DFT results

1. one Fe atom on free-standing monolayer 1H-MoTe2 with one Te vacancy in the upper face, where it lands from below: r2SCAN+rVV10 (remark: this method missed its lab check) height relative to the layer mid-plane (negative below) -2.75 angstrom
2. single Pt atom on freestanding 1H-NbS2 monolayer with one S vacancy in the top S layer, adsorbed from below: rev-vdW-DF2 (remark: the same calculation in r2SCAN+rVV10 missed its lab check) height relative to the layer mid-plane (negative below) -1.94 angstrom
3. Bi/1T-PtS2 monolayer with one upper-face S monovacancy (one Bi atom, no substrate), relaxed adsorption geometry, approach from above: r2SCAN+rVV10 (remark: this method missed its lab check) height relative to the layer mid-plane (negative below) 1.79 angstrom
4. one Co atom on free-standing monolayer h-BN with a 21.8° tilt boundary of pentagons and heptagons, with N-N bonds, where it lands from below: r2SCAN+rVV10 (remark: this method missed its lab check) height relative to the layer mid-plane (negative below) -1.79 angstrom